Calculated properties

Crystal  System  Theory  Remark  Result
the aqueous cleavage of the Sc-O bond of Sc(OH)F(H2O)-OSc(OH)2(H2O) (a cluster model of Sc2O3) by HF  3 further explicit waters, etchant at 1 mol/L, a path on which the metal first binds the new group  ωB97M-V/SMD//B3LYP-D4  this method missed its lab check; the metal has fewer neighbors than in many solids, so may react far more easily than its film; the metal may hold too few waters; ωB97M-V's barriers on metals are below measured ones; forms with a further bridge, which can be much lower, were left out  Gibbs energy barrier at 25 °C (largest rise from the reactants or any minimum reached first) 50.4 kJ/mol; log10 of the Eyring rate per bond in s⁻¹ (25 °C, 1 mol/L of etchant) 4.0
Si-O bond-breaking step for hydridosilsesquioxane (cluster model SiH2(OSiH3)-OSiH3) reacting with F⁻ in water  microsolvated by 3 extra waters, 1 mol/L etchant, associative route  ωB97M-V/SMD//B3LYP-D4  this method missed its lab check; rough, as its top isn't a saddle  Gibbs energy barrier at 25 °C (largest rise from the reactants or any minimum reached first) 68.0 kJ/mol; log10 of the Eyring rate per bond in s⁻¹ (25 °C, 1 mol/L of etchant) 0.9; log10 of the second-order Eyring rate constant per bond in L mol⁻¹ s⁻¹ (25 °C, dilute limit) 0.9
hydrolytic cleavage of the tantalum–oxygen bond of the Ta2O5 model compound TaO(OH)2-OTaO(OH)2 by H3O⁺ in aqueous acid  hydrolytic pathway, 1 M etchant, 2 added explicit waters  PBE0-D3(BJ)/SMD//B3LYP-D4  this method missed its lab check; rough, as its top isn't a saddle; the metal has fewer neighbors than in many solids, so may react far more easily than its film; the metal may hold too few waters; ωB97M-V's barriers on metals are below measured ones; forms with a further bridge, which can be much lower, were left out  Gibbs energy barrier at 25 °C (largest rise from the reactants or any minimum reached first) 48.4 kJ/mol; log10 of the Eyring rate per bond in s⁻¹ (25 °C, 1 mol/L of etchant) 4.3
wet-etch step in which aqueous NH2O⁻ breaks the Si-O bond of the SiO2 cluster model Si(OSiH3)3-OH  microsolvated by 3 extra waters, 1 mol/L etchant, associative route  LC-ωPBE-D3(BJ)/SMD//B3LYP-D4  this method missed its lab check  Gibbs energy barrier at 25 °C (largest rise from the reactants or any minimum reached first) 91.6 kJ/mol; log10 of the Eyring rate per bond in s⁻¹ (25 °C, 1 mol/L of etchant) -3.2
aqueous cleavage of the Ge-O bond of Ge(GeH3)2(OH)-OGeH3 (a cluster model of germanium's native oxide) by H2O2 (keeping its O-O bond)  microsolvated by 3 extra waters, 1 mol/L etchant, associative route  r2SCAN-D4/SMD//B3LYP-D4  this method missed its lab check  Gibbs energy barrier at 25 °C (largest rise from the reactants or any minimum reached first) 68.7 kJ/mol; log10 of the Eyring rate per bond in s⁻¹ (25 °C, 1 mol/L of etchant) 0.8
Si-O bond breaking by H3PO4(aq) in SiO2 modeled as a SiF3-OSiH3 cluster  4 additional explicit waters, etchant concentration 1 mol/L, associative mechanism, alternative to the lowest-energy path located  LC-ωPBE-D3(BJ)/SMD//B3LYP-D4  this method missed its lab check  Gibbs energy barrier at 25 °C (largest rise from the reactants or any minimum reached first) 43.0 kJ/mol
acid hydrolysis of the Si–Si bond in the silicon cluster model Si(SiH3)2F-SiH3 by H3O⁺ in aqueous solution  microsolvated by 3 extra waters, 1 mol/L etchant, associative route  r2SCAN-D4/SMD//B3LYP-D4  this method missed its lab check; probably too high, as the hydronium must stay beside the bond  Gibbs energy barrier at 25 °C (largest rise from the reactants or any minimum reached first) 161.7 kJ/mol; log10 of the Eyring rate per bond in s⁻¹ (25 °C, 1 mol/L of etchant) -15.5
wet-etch step in which aqueous OH⁻ breaks the Cd-S bond of the CdS cluster model Cd(OH)(H2O)2-SH  hydrolytic pathway, 1 M etchant, 3 added explicit waters  LC-ωPBE-D3(BJ)/SMD//B3LYP-D4  this method missed its lab check; the metal has fewer neighbors than in many solids, so may react far more easily than its film; the metal may hold too few waters; ωB97M-V's barriers on metals are below measured ones  Gibbs energy barrier at 25 °C (largest rise from the reactants or any minimum reached first) 59.7 kJ/mol; log10 of the Eyring rate per bond in s⁻¹ (25 °C, 1 mol/L of etchant) 2.3
the aqueous cleavage of the Si-O bond of Si(OSiH3)F2-OSiH3 (a cluster model of SiO2) by H3PO4  no further explicit waters, etchant at 1 mol/L, an alternative to the lowest path found, associative path  r2SCAN-D4/SMD//B3LYP-D4  this method missed its lab check  Gibbs energy barrier at 25 °C (largest rise from the reactants or any minimum reached first) 63.2 kJ/mol
aqueous cleavage of the Si-Si bond of SiH(OSiH3)(SiH3)-SiH3 (a cluster model of silicon's native oxide) by F⁻ with NH4⁺  extra explicit H2O: 3, etchant: 1 mol/L, preassociated, mechanism: associative  ωB97M-V/SMD//B3LYP-D4  this method missed its lab check  Gibbs energy barrier at 25 °C (largest rise from the reactants or any minimum reached first) 73.1 kJ/mol; log10 of the Eyring rate per bond in s⁻¹ (25 °C, 1 mol/L of preassociated etchant) 0.0
Si–Ge oxidation by ClO⁻(aq) in SiGe modeled as the SiH2(OH)-GeH3 cluster  3 extra explicit H2O, [etchant] = 1 M, multistep oxidation, not the lowest path found  ωB97M-V/SMD//B3LYP-D4  this method missed its lab check; only the oxidant's O transfer was searched, and its Cl transfer may be much faster; ωB97M-V's barriers for Ge and SiGe are far above those from measured etch rates  Gibbs energy barrier at 25 °C (largest rise from the reactants or any minimum reached first) 41.6 kJ/mol
aqueous cleavage of the Si-O bond of Si-OH at a corner of the cube Si8O12, whose other corners bear H (a cluster model of SiO2) by water (helped by H3PO4)  3 additional explicit waters, etchant concentration 1 mol/L, associative mechanism, alternative to the lowest-energy path located  ωB97M-V/C-PCM//B3LYP-D4  this method missed its lab check  Gibbs energy barrier at 25 °C (largest rise from the reactants or any minimum reached first) 87.6 kJ/mol
aqueous Si(NH2)(OH)2-OSiH3 + H3PO4 + H3O⁺ reaction (Si–O cleavage, silicon oxynitride cluster model)  extra explicit H2O: 3, etchant: 1 mol/L, preassociated, mechanism: associative  ωB97M-V/C-PCM//B3LYP-D4  this method missed its lab check; B3LYP-D4 and ωB97M-V disagree, so the saddle may be misplaced  Gibbs energy barrier at 25 °C (largest rise from the reactants or any minimum reached first) 39.9 kJ/mol; log10 of the Eyring rate per bond in s⁻¹ (25 °C, 1 mol/L of preassociated etchant) 5.8
the aqueous cleavage of the Si-O bond of Si(OH)F2-OH by water  3 further explicit waters, in pure water, associative path  PBE0-D3(BJ)/SMD//B3LYP-D4  this method missed its lab check  Gibbs energy barrier at 25 °C (largest rise from the reactants or any minimum reached first) 30.1 kJ/mol; log10 of the Eyring rate per bond in s⁻¹ (25 °C, in pure water) 7.5
Si-H oxidation of SiH(OH)2-H by H2O2(aq)  microsolvated by 3 additional waters, 1 mol/L etchant, concerted oxidation  ωB97M-V/C-PCM//B3LYP-D4  this method missed its lab check  Gibbs energy barrier at 25 °C (largest rise from the reactants or any minimum reached first) 127.4 kJ/mol; log10 of the Eyring rate per bond in s⁻¹ (25 °C, 1 mol/L of etchant) -9.5
the aqueous cleavage of the Si-O bond of SiF3-OSi(OH)3 (a cluster model of SiO2) by acid hydrolysis with H3O⁺  1 further explicit water, etchant at 1 mol/L, an alternative to the lowest path found, associative path  DLPNO-CCSD(T)/CBS//B3LYP-D4 plus ωB97M-V/SMD solvation  this method missed its lab check; with so few waters the barrier may be far off  Gibbs energy barrier at 25 °C (largest rise from the reactants or any minimum reached first) 113.3 kJ/mol